Cd<sub>7</sub>S<sub>3</sub>SeTe<sub>3</sub> (R3m) by r2SCAN0+SOC => calculated minimum direct band gap 1.273 eV
LuNaS<sub>2</sub> (R-3m), +3% equibiaxial strain in (0001) by mBJ => calculated minimum direct band gap 4.430 eV
Al<sub>2</sub>BrClSe<sub>2</sub> (Cm) by HISS+SOC => calculated minimum direct band gap 4.750 eV
AlBiMg<sub>2</sub>O<sub>6</sub> (R3) by r2SCAN+D3(BJ)-ATM => calculated minimum direct band gap 2.357 eV
AlInO<sub>6</sub>SnSr (R3) by RS-DDH => calculated minimum direct band gap 5.832 eV
MoO<sub>6</sub>Pb<sub>3</sub> (R-3) by HSE12s => calculated minimum direct band gap 2.198 eV, hole eff. mass (directional harmonic avg.) 0.519 m0, G<sub>VRH</sub> 11.66 GPa, E<sub>VRH</sub> 33.14 GPa, elastic tensor component C<sub>11</sub> 85.63 GPa, elastic tensor component C<sub>12</sub> 60.81 GPa
Br<sub>4</sub>InNa<sub>2</sub>Tl (P2/m), [100] axis strained uniaxially by -1.5% by HSE06 => calculated minimum direct band gap 3.432 eV, energy difference ΔE with respect to the unstrained lattice 0.367 meV/atom, axial stress under uniaxial loading (tensile positive) -0.240 GPa
CaH<sub>6</sub>IrK (F-43m) by DSH => calculated minimum direct band gap 6.371 eV
GaHKP (P3m1) by HSE06 => calculated minimum direct band gap 2.738 eV
Li2GaAlO4 (I-4) by mBEEF => calculated minimum direct band gap 5.167 eV
BeLiP (P4/nmm), [001] axis strained uniaxially by -0.75% by HSE06@PBE => calculated minimum direct band gap 2.312 eV
CdNaSb (P6<sub>3</sub>/mmc) by MGGAC => calculated minimum direct band gap 1.145 eV